According to DFT-PBEsol, tetragonal Al4SnRhSc in P4/mmm, no. 123 has an elastic modulus C33 of 189.6 GPa, an elastic modulus C44 of 38.34 GPa, a Poisson's ratio (Hill) of 0.293, a longitudinal wave velocity of the polycrystalline aggregate of 5.799 km/s, a transverse elastic wave velocity in the polycrystal of 3.135 km/s and a Debye temperature from elastic wave velocities of 400.2 K.